Simulation summary

LaNi2Ga2 (Fddd); DFT-r2SCAN; PDOS(E_F) of lanthanum 5d orbitals per eV per atom of La: 0.88; PDOS(E_F) of lanthanum 4f orbitals per eV per atom of La: 0.087; PDOS(E_F) of nickel 3d orbitals per eV per atom of Ni: 0.61; PDOS(E_F) of gallium 4s orbitals per eV per atom of Ga: 0.043; PDOS(E_F) of gallium 4p orbitals per eV per atom of Ga: 0.49